When ZrYTe (P4/nmm) is calculated with DFT-HSE06 (remark: doubtful: it includes the strain energy of another functional's geometry), the ΔHf is -0.99 eV atom⁻¹.
When SnHgN2 (I-42d) is calculated with optB88-vdW, the ΔHf is 0.48 eV atom⁻¹.
When Li3PS4 (P-43m) is calculated with SCAN+rVV10, the ΔHf is -1.12 eV atom⁻¹.
We ran DFT-HSE06 on Mn2VAl3 (P4/mmm) (remark: doubtful) and found that its ΔHf is -0.20 eV atom⁻¹.
When Hf3S5Se (Cm) is calculated with r2SCAN+rVV10 (remark: doubtful: it includes the strain energy of another functional's geometry), the ΔHf is -1.83 eV atom⁻¹.
When Ga2AgAsTe2 (I-4m2) is calculated with DFT-r2SCAN, the ΔHf is -0.34 eV atom⁻¹.
When InCdLaSr (F-43m) is calculated with r2SCAN+SOC, the ΔHf is -0.50 eV atom⁻¹.
We ran DFT-PBEsol on SnGaRh6 (Cmmm) and found that its ΔHf is -0.28 eV atom⁻¹.
In the lab, Ca2SiO4 (β, P21/c) shows a formation enthalpy of -551.1 kcal/mol (298 K). When K2NiF4-type Ca2SiO4 is calculated with DFT-r2SCAN, the ΔHf is -3.17 eV atom⁻¹.
We ran DFT-r2SCAN on ZnNaSb (P63/mmc) and found that its ΔHf is -0.41 eV atom⁻¹.
When Ga4Pt2ZrHf (Amm2) is calculated with SCAN (remark: doubtful: it includes the strain energy of another functional's geometry), the ΔHf is -0.93 eV atom⁻¹.
We ran mBEEF on TaSe2F (Imma) and found that its ΔHf is -1.06 eV atom⁻¹.
When Ag2Cs2SeTe (P4mm) is calculated with vdW-DF, the ΔHf is -0.77 eV atom⁻¹.
When LiTl2GaF6 (P-3m1) is calculated with PET-MAD-S 1.6 (machine-learned potential), the ΔHf is -2.61 eV atom⁻¹.
We ran DFT-r2SCAN on GaAl3SbAs3 (P3m1) and found that its ΔHf is -0.45 eV atom⁻¹.
We ran DFT-r2SCAN on PbHg3S2Te2 (Amm2) and found that its ΔHf is -0.24 eV atom⁻¹.